First-principles data

compound & space group & system & functional & remark & conduction-band effective mass [m_0] \\
\hline
sarcopside-type Ni3P2O8 & P21/c & - & r2SCAN meta-GGA & doubtful & 2.93 \\
Si2GeO6 & C222 & +2.4% biaxial strain in the (100) plane, other dimensions held & DFT (PBEsol) & - & 0.53 \\
ZnSn$_7$O$_8$ & Pmm2 & -1% biaxial strain in the (001) plane & r2SCAN+D3(BJ) & - & 0.42 \\
Bi$_3$SbS$_3$Te$_3$ & R3m & - & DFT-LDA & - & 0.34 \\